First-principles data

diffusion of Mg in the plane of the coincidence interface of Rh(111) with Si-terminated 3C-SiC(111) (surface cell ratio 4:3, misorientation 30°, ε1 = 0.7% and ε2 = 0.7% in SiC) was studied in RPBE (remark: the same calculation in r2SCAN missed its lab check; an idealized interface), where its E_m of the Mg–vacancy complex on Rh sites, ∥ [-101] equals 1.69 eV and its E_m of the Mg–vacancy complex on Rh sites, ∥ [1-21] equals 1.69 eV.